Simulation summary

Calculations on a neutral vacancy on the N sublattice (next to 1 Nb, 4 Ta and 1 Ti) in TiTa2Nb2N5 in #139 (50-atom supercell) with PBEsol yield a density of states within about 0.4 eV of the Fermi energy of 0.401 states/eV per atom.